Simulation summary

[r2SCAN+U+rVV10] plutonium vanadium chloride (PuVCl6) [C2/m]: Pu 6d electron count per atom (filled states) = 1.9, Pu 5f electron count per atom (filled states) = 5.1, EF-referenced center of mass of the occupied Pu 5f partial DOS = -1.31 eV, V 3d electron count per atom (filled states) = 3.4, EF-referenced center of mass of the occupied V 3d partial DOS = -2.33 eV, Cl 3p electron count per atom (filled states) = 5.4
[r2SCAN] Pd6SiSb2 [P-62m]: unscreened plasma energy of the conduction electrons = 4.24 eV, minimum unscreened ħω_p over polarizations = 4.17 eV, lowest plasmon energy = 17.73 eV, LSPR quality factor −ε′/ε″ (λ = 633 nm) = 0.05, solar energy absorption of an opaque layer = 41 %, daylight transmittance of a 10 nm film = 20 %